Crystal  Space group  Case  Method  Remark  Result
hexagonal Mo3Cr2N5  P-6m2  neutral N vacancy (VN) (next to 6 Cr), 40-atom simulation cell, with respect to the elemental phases  MS-PBEl  doubtful: it includes the strain energy of another functional's geometry  ΔEf 0.10 eV
Hf4TiN4  I4/m  (001) surface, 6.8 Å film  TM  -  DOS within ~0.2 eV of EF 0.408 states/eV per atom